First-principles data

LAK on r2SCAN geometries predicts that an In atom (neighbours O at 2.05, 2.06, 2.13 and 2.39 Å; H at 1.91 Å; nearest metal Zn at 3.17 Å; 1.86 Å from the defect) at an O vacancy holding one H (charge +1; as H on metal; the missing O was bonded to 3 In and 1 Ga; nearest metals In at 1.9 Å, In at 2.1 Å, Ga at 2.4 Å, In at 2.4 Å and Ga at 3.3 Å) in InGaZnO₄ in the amorphous state (remark: such values missed their lab check, which had only other elements; a learned potential made the glass; includes a lasting rearrangement of the glass) has a C_Q(¹¹⁵In) of 271 MHz and an electric field gradient asymmetry parameter of 0.77.